DFT results

Ba2CuFeO5 [Pmmm] by r²SCAN+U → maximum atomic magnetic moment μ_max 3.74 Bohr magnetons, volume magnetization μ_0M 0.42 T, absolute DOS spin polarization at E_F 33 %, energy change from FM to the most stable non-FM ordering 49 meV per magnetic atom
U2SiAs [C2/m] by DFT-r2SCAN → maximum atomic magnetic moment μ_max 2.36 Bohr magnetons, volume magnetization μ_0M 0.00 T, absolute DOS spin polarization at E_F 0.0 %, energy change from FM to the most stable non-FM ordering -31 meV per magnetic atom